Calculated properties

- tetragonal MnCoSe₂ (P4̄m2): rVV10 (remark: doubtful) D(E) averaged from about 0.2 eV below to about 0.2 eV above EF 0.985 states/eV per atom, average electron speed at the Fermi level 1.792 10⁵ m/s, spin polarization ratio near the Fermi energy -1.53 %, shear modulus (VRH average) 19.41 GPa, VRH Young's modulus 48.69 GPa, elastic stiffness coefficient c11 85.62 GPa
- orthorhombic TaGeTe₄ (Cmc2₁), 2D sheet, 2 layers: rVV10 D(E) averaged from about 0.2 eV below to about 0.2 eV above EF 0.491 states/eV per atom
- hexagonal Mg₂PdAl(112̄0) surface (P6₃/mmc), 10.9 Å film: v2-sregTM D(E) averaged from about 0.2 eV below to about 0.2 eV above EF 0.507 states/eV per atom
- NiPt, (001) thin film, about 8 Å thick: HSE06 (remark: doubtful: the cells may be in different spin or electronic states, so their differences needn't come from the stated change) D(E) averaged from about 0.2 eV below to about 0.2 eV above EF 0.341 states/eV per atom, spin polarization ratio near the Fermi energy -45.78 %, largest local spin magnetic moment μ_spin 1.327 μ_B
- orthorhombic ZrTiN(1 0 0) surface (Pmmn), 9.5 Å film: PBEsol D(E) averaged from about 0.2 eV below to about 0.2 eV above EF 0.811 states/eV per atom
- tetragonal Hf₃Zr₂CN₄(1 1 0) surface (I4/mmm), 6.8 Å film: PBEsol (remark: doubtful) D(E) averaged from about 0.2 eV below to about 0.2 eV above EF 0.236 states/eV per atom
- tetragonal LaNiGe(1 0 0) surface (P4/nmm), 4.2 Å film: BLYP D(E) averaged from about 0.2 eV below to about 0.2 eV above EF 1.064 states/eV per atom
- ScAuIn (P-62m), (10-10) surface, 11.0 Å film: r²SCAN+SOC (remark: doubtful) D(E) averaged from about 0.2 eV below to about 0.2 eV above EF 0.602 states/eV per atom
- orthorhombic RhCoCuAl₃(0 1 0) surface (Amm2), 10.4 Å film: PBEsol D(E) averaged from about 0.2 eV below to about 0.2 eV above EF 0.513 states/eV per atom
- YAu2In (P63/mmc), (11-20) surface, 9.4 Å film: PBEsol D(E) averaged from about 0.2 eV below to about 0.2 eV above EF 0.651 states/eV per atom
- monoclinic VPt₄Pd₂(0 0 1) surface (C2/m), 12.2 Å film: PBEsol D(E) averaged from about 0.2 eV below to about 0.2 eV above EF 1.217 states/eV per atom
- tetragonal BaIn₃Bi(1 0 0) surface (I4mm), 4.9 Å film: r2SCAN (remark: doubtful: the cells may differ in a second way, such as a distortion that only some of them made, so their differences needn't come from the stated change) D(E) averaged from about 0.2 eV below to about 0.2 eV above EF 0.334 states/eV per atom
- tetragonal W₂Al₅(1 0 0) surface (P4/mbm), 4.6 Å film: MS0 D(E) averaged from about 0.2 eV below to about 0.2 eV above EF 0.690 states/eV per atom
- orthorhombic Sr₂Au₂Bi (Cmmm): PBEsol D(E) averaged from about 0.2 eV below to about 0.2 eV above EF 0.272 states/eV per atom
- InSe, (001) thin film, about 9 Å thick, with Al for the outermost In: PBEsol D(E) averaged from about 0.2 eV below to about 0.2 eV above EF 0.504 states/eV per atom
- WTi₂VC₄, (112̄0) thin film, about 8 Å thick, with Nb for the outermost Ti: r2SCAN D(E) averaged from about 0.2 eV below to about 0.2 eV above EF 0.443 states/eV per atom
- orthorhombic TiMoAl₂(0 1 0) surface (Imm2), 6.3 Å film: r²SCAN+D3(BJ)-ATM (remark: doubtful: the average over energy may be far from the value at the Fermi level itself, and can even change the other way) D(E) averaged from about 0.2 eV below to about 0.2 eV above EF 0.706 states/eV per atom
- tetragonal MgSc₂Ni(1 1 0) surface (P4/mmm), 4.5 Å film: HSE06 D(E) averaged from about 0.2 eV below to about 0.2 eV above EF 0.757 states/eV per atom
- Ni2CuIn (I4/mmm): MS1 D(E) averaged from about 0.2 eV below to about 0.2 eV above EF 0.390 states/eV per atom, average electron speed at the Fermi level 6.251 10⁵ m/s
- cubic Li₂CdTl(1 1 0) surface (F4̄3m), 9.5 Å film: r²SCAN+D4 D(E) averaged from about 0.2 eV below to about 0.2 eV above EF 0.384 states/eV per atom
- Mn3Cu4Ge2 (P-62m), (10-10) surface, 12.0 Å film: HSE06 D(E) averaged from about 0.2 eV below to about 0.2 eV above EF 0.309 states/eV per atom, spin polarization ratio near the Fermi energy -35.23 %, largest local spin magnetic moment μ_spin 4.297 μ_B
- rhombohedral Sc₄NiCu₂Ga(112̄0) surface (R3̄m), 11.4 Å film: HSE06 D(E) averaged from about 0.2 eV below to about 0.2 eV above EF 0.565 states/eV per atom
- tetragonal Sc₅MnCu₄ (P4/mmm): EV93 D(E) averaged from about 0.2 eV below to about 0.2 eV above EF 0.901 states/eV per atom, spin polarization ratio near the Fermi energy -23.34 %, largest local spin magnetic moment μ_spin 2.132 μ_B
- CaNi2Cu4 (I4/mmm), (101) surface, 7.6 Å film: r²SCAN+rVV10 D(E) averaged from about 0.2 eV below to about 0.2 eV above EF 0.573 states/eV per atom
- cubic Ni₃In(3 1 1) surface (Pm3̄m), 5.6 Å film: r2SCAN D(E) averaged from about 0.2 eV below to about 0.2 eV above EF 0.813 states/eV per atom, spin polarization ratio near the Fermi energy -48.20 %, largest local spin magnetic moment μ_spin 0.649 μ_B
- tetragonal FeCo₄ (I4/m): BEEF-vdW D(E) averaged from about 0.2 eV below to about 0.2 eV above EF 0.985 states/eV per atom, spin polarization ratio near the Fermi energy -74.27 %, largest local spin magnetic moment μ_spin 2.644 μ_B
- orthorhombic Pd₆AuIn₅(0 0 1) surface (Immm), 20.5 Å film: vdW-DF2 D(E) averaged from about 0.2 eV below to about 0.2 eV above EF 0.398 states/eV per atom
- HfTa₂Nb₂, (0001) thin film, about 10 Å thick (on the ordered crystal's own axes), with Mo for the outermost Ta: r2SCAN D(E) averaged from about 0.2 eV below to about 0.2 eV above EF 1.100 states/eV per atom
- trigonal LaYCu₂Si₂ (P3̄m1): PBEsol D(E) averaged from about 0.2 eV below to about 0.2 eV above EF 0.358 states/eV per atom, shear modulus (VRH average) 58.36 GPa, VRH Young's modulus 145.8 GPa, elastic stiffness coefficient c11 200.1 GPa, elastic stiffness coefficient c12 52.80 GPa, elastic stiffness coefficient c13 69.90 GPa
- TiRhCoSn (F-43m): PBEsol (remark: not the ground state) D(E) averaged from about 0.2 eV below to about 0.2 eV above EF 0.749 states/eV per atom, average electron speed at the Fermi level 1.733 10⁵ m/s, spin polarization ratio near the Fermi energy -17.19 %, shear modulus (VRH average) 44.27 GPa, VRH Young's modulus 123.1 GPa, elastic stiffness coefficient c11 206.2 GPa
- tetragonal ThPt₂B₂C(1 0 0) surface (I4/mmm), 7.6 Å film: r²SCAN+SOC D(E) averaged from about 0.2 eV below to about 0.2 eV above EF 0.610 states/eV per atom
- tetragonal Sn₂Si₃C₂Ge₃ (I4̄m2): LDA D(E) averaged from about 0.2 eV below to about 0.2 eV above EF 0.097 states/eV per atom